Crystal, Symmetry, Case, Theory, Remark, Result
non-crystalline In-Ga oxide of metal composition In:Ga = 2:1, -, "O atom (neighbours In at 2.06 Å (which has 6 O), In at 2.18 Å (6 O), In at 2.24 Å (6 O), In at 2.48 Å (5 O); 2.58 Å from the defect) at an O vacancy holding one H (charge +1; as H on metal; the missing O was bonded to 2 In and 1 Ga; nearest metals Ga at 1.9 Å, In at 2.1 Å, In at 2.7 Å, In at 3.3 Å and In at 3.5 Å)", r2SCAN ΔSCF, "not checked against measurements; a learned potential made the glass; without the cell's charged background, about 0.2 eV higher per unit of positive charge", O 1s core-level binding energy shift relative to the O average in the defect-free film 0.15 eV
amorphous HfO2 on amorphous InGa3Zn2O8, -, O atom (bonded to 3 Hf at 2.09 to 2.34 Å and 1 In at 2.38 Å; 2.5 Å from the defect's centre; 0.5 Å into the amorphous HfO2 from the interface) at an O vacancy (charge +2; 2.0 Å into the amorphous HfO2 from the interface) in a stack, PBEsol ΔSCF on HSE06 geometries, atoms' shifts narrowly missed their lab check; one small model of the interface, O 1s BE shift vs. the same atom without the defect 0.65 eV; contribution of initial-state effects to the oxygen 1s XPS shift compared with the same atom without the defect 0.68 eV; final-state contribution to the O 1s core-level shift relative to the same atom without the defect -0.03 eV
non-crystalline In-Ga oxide of metal composition In:Ga = 1:2, -, "O atom (neighbours Ga at 1.80 Å (which has 4 O), Ga at 1.85 Å (4 O), In at 2.39 Å (6 O)), pristine, quenched model 6", r2SCAN ΔSCF, not checked against measurements; a learned potential made the glass, O 1s core-level binding energy shift relative to the O average in the defect-free film 0.13 eV
monoclinic zirconium oxide, "P21/c, No. 14", "F–Ti complex (F_i–Ti_Zr), charge -1, atom: O with 3 Zr at 2.10 to 2.20 Å and 1 Ti at 2.56 Å, 2.6 Å from the defect", r2SCAN ΔSCF, such values missed their lab check, "O 1s BE shift referenced to the same crystallographic site in the pristine host -0.50 eV; O 1s binding energy minus its site-averaged value in the defect-free lattice -0.27 eV; initial-state term of ΔEB(O 1s) (defective minus perfect crystal, same site) -0.42 eV; screening contribution to the O 1s binding-energy shift with respect to the corresponding site in the pristine crystal -0.08 eV"
amorphous indium gallium zinc oxide with an atomic ratio of In:Ga:Zn = 1:2:1, -, "O atom (neighbours Ga at 1.84 Å (which has 4 O), Ga at 1.88 Å (5 O), In at 2.18 Å (5 O)), pristine, quenched model 5", r2SCAN ΔSCF, not checked against measurements; a learned potential made the glass, O 1s core-level binding energy shift relative to the O average in the defect-free film 0.07 eV
Al2O3 (amorphous) on Ga2O3(-201) (β phase), -, O atom (bonded to 1 Al at 1.99 Å and 3 Ga at 2.02 to 2.06 Å; 2.6 Å from the defect's centre; 1.2 Å into the β-Ga2O3 from the interface) at an O vacancy (charge 0; 3.1 Å into the β-Ga2O3 from the interface) in a stack, r2SCAN ΔSCF on HSE06 geometries, atoms' shifts narrowly missed their lab check; one small model of the interface; the glass has partly ordered, O 1s BE shift vs. the same atom without the defect 0.14 eV
amorphous indium gallium zinc oxide with an atomic ratio of In:Ga:Zn = 1:1:2, -, O atom (of those within 4 Å) whose 1s level changes most at an O vacancy holding one H (charge +1), LAK ΔSCF on r2SCAN geometries, "not checked against measurements; a learned potential made the glass; without the cell's charged background, about 0.2 eV higher per unit of positive charge; some sites include a lasting rearrangement of the glass", "O 1s XPS binding-energy shift from the element's mean in the defect-free film (24-site average) 0.30 eV; lowest O 1s core-level shift among 24 sites, relative to the mean O 1s binding energy of the defect-free film -0.94 eV; maximum ΔEB(O 1s) over 24 sites, referenced to the mean for O in the defect-free film 1.16 eV; mean core-level binding-energy shift ΔEB of O 1s (3 sites bonded to 1 Ga and 2 Zn, zero at the O average of the defect-free film) 0.10 eV; mean core-level binding-energy shift ΔEB of O 1s (3 sites bonded to 1 Ga and 3 Zn, zero at the O average of the defect-free film) 0.86 eV; mean core-level binding-energy shift ΔEB of O 1s (3 sites bonded to 1 In and 2 Ga, zero at the O average of the defect-free film) 0.55 eV"
zinc(II) oxide, -, "Ga–Cu complex (Ga_Zn–Cu_Zn), charge 0, atom: O with 1 Ga at 1.83 Å, 2 Zn at 1.97 Å and 1 Cu at 2.38 Å, 1.8 Å from the defect", PBEsol ΔSCF on r2SCAN geometries, such values missed their lab check, O 1s core-level shift relative to the perfect crystal 0.02 eV
non-crystalline HfO2 layer over a non-crystalline In2O3 underlayer, -, O atom (bonded to 1 O at 1.42 Å and 2 In at 2.20 to 2.22 Å; 3.6 Å from the defect's centre; 3.1 Å into the amorphous In2O3 from the interface) at an In vacancy with added 3 H (charge +6; 3.0 Å into the amorphous In2O3 from the interface) in a stack, r2SCAN ΔSCF on HSE06 geometries, atoms' shifts narrowly missed their lab check; one small model of the interface; includes a wider rearrangement of the stack; an unsure alignment, ΔBE(O 1s) vs. the interior mean of defect-free amorphous In2O3 2.80 eV
amorphous Al2O3 on amorphous In3GaZn2O8, -, "O atom (bonded to 1 Zn at 1.84 Å, 1 Ga at 1.86 Å and 1 In at 2.17 Å; 3.8 Å from the defect's centre; 1.8 Å into the amorphous In3GaZn2O8 from the interface) at an In vacancy with added 2 H (charge -1; 2.0 Å into the amorphous In3GaZn2O8 from the interface) in a stack", r2SCAN ΔSCF on HSE06 geometries, atoms' shifts narrowly missed their lab check; one small model of the interface, O 1s BE shift vs. the same atom without the defect -0.23 eV
fluorine-terminated (101) surface of α-cristobalite SiO2 with 4.9 F atoms/nm², -, "O atom (bonded to C and Al, and to Si of the surface) of intact adsorbed AlMe2(OiPr), areal coverage of 0.61 per square nanometer", PBEsol ΔSCF on r2SCAN+rVV10 geometries, not checked against measurements, "chemical shift ΔEb of the O 1s photoelectron line, taking O attached to C and Al in gas-phase AlMe₂(OiPr) as zero 2.64 eV"
non-crystalline In-Ga oxide of metal composition In:Ga = 1:1, -, "O atom (neighbours Ga at 1.83 Å (which has 4 O), In at 2.06 Å (5 O), In at 2.26 Å (5 O); 3.36 Å from the defect) at an O vacancy with one H 3.7 Å away (charge -1; as H on metal; the missing O was bonded to 1 In and 2 Ga; the metals nearest to the vacant site are In at 1.5 Å, In at 2.0 Å, In at 2.4 Å, In at 3.3 Å and Ga at 3.3 Å)", r2SCAN ΔSCF, "not checked against measurements; a learned potential made the glass; it may ionize in a larger cell; metals trap two of the electrons, and in HSE06 such forms are almost never as stable as charge +1; without the cell's charged background, about 0.2 eV higher per unit of positive charge", O 1s core-level binding energy shift relative to the O average in the defect-free film -0.37 eV